DFT results

When Co2NiGe (Fm-3m) is calculated with DFT-PBEsol (remark: doubtful), the magnetic moment is 0.59 Bohr magnetons per atom. We ran DFT-PBEsol on monoclinic Ga$_{3}$Al$_{3}$AsP$_{5}$ (Cm, monoclinic) and found that its heat of formation is -0.46 eV per atom. We ran DFT-PBEsol on a neutral As vacancy (next to 3 Al and 1 In) in monoclinic In$_{4}$Al$_{3}$P$_{5}$As$_{2}$ (Cm, monoclinic) (42-atom host supercell, chemical potentials taken from the elemental phases) and found that its E$_{f}$ is 3.60 eV. When the (010) surface of Ta2NbC3 (Immm) (4.5 Å film) is calculated with PET-OMat-S (machine-learned potential), the specific surface energy is 1.42 J/m². We ran PET-OMat-S (machine-learned potential) on a neutral Ir vacancy in monoclinic Ti$_{2}$IrPdSi$_{4}$ (Pm, monoclinic) (32-atom host supercell, chemical potentials taken from the elemental phases) and found that its E$_{f}$ is 1.65 eV. When Mo4S3Se4Te (Cm) is calculated with optB88-vdW, the computed maximum bandgap in the neighbourhood of the Fermi energy is 0.706 eV and the computed electronic gap between occupied and empty levels is 0.706 eV. We ran optB88-vdW on monoclinic HfPt$_{2}$Se$_{5}$Te (Cm, monoclinic) and found that its average volume per atom is 24.8 A^3/atom. We ran DFT-PBEsol on monoclinic Zn$_{9}$Te$_{8}$Cl (Cm, monoclinic) (intermediate defect pair) and found that its shortest Cl–Cl distance is 6.077 angstrom. When a Ge substitutional on Al in layered hexagonal AlN (on 1 of 16 sublattice sites) is calculated with DFT-PBEsol, the a-axis length is 3.318 angstrom, the unit-cell parameter c is 4.175 angstrom, the mean dopant–neighbour distance over the 5 closest atoms is 2.039 angstrom and the relative change in mean atomic volume is 1.879 %. We ran vdW-DF-cx on neutral Li at an interstitial site in rhombohedral B$_{5}$P$_{3}$As$_{2}$ (R3m, rhombohedral) (40-atom host supercell, chemical potentials taken from the elemental phases) (remark: doubtful: it includes the strain energy of another functional's geometry) and found that its E$_{f}$ is 1.63 eV. We ran DFT (LDA) on a film with its surfaces parallel to the (11-20) planes of WN (roughly 7 angstroms thick) and found that its density of electronic states g(E) within roughly 0.2 eV on either side of the Fermi level is 0.652 states/eV per atom. We ran DFT-PBEsol on the (0001) facet of A-La$_{2}$O$_{3}$ (t$_{film}$ = 6.0 Å) and found that its average distance from each atom to its closest neighbor is 2.406 angstrom, its slab thickness between the outermost nuclei is 4.155 angstrom and its shortest interatomic distance is 2.333 angstrom. We ran PET-OMat-S (machine-learned potential) on the (001) surface of IrO2 (P42/mnm) (4.7 Å film) and found that its specific surface energy is 2.46 J/m². When the (010) facet of monoclinic InTe (C2/m, monoclinic) (t$_{film}$ = 4.4 Å) is calculated with hybrid DFT (HSE06), the conduction band minimum below the vacuum level is 4.14 eV. We ran DFT-PBE on an Al substitutional on Ta in 1T-TaSe$_{2}$ (11.1% Al doping, -3% biaxial strain in the (0001) plane) and found that its density of electronic states g(E) within roughly 0.4 eV on either side of the Fermi level is 0.476 states/eV per atom. We ran DFT (r2SCAN) on the (010) facet of orthorhombic SnSiO$_{4}$ (Cmmm, orthorhombic) (t$_{film}$ = 9.6 Å) and found that its ionization potential is 7.25 eV.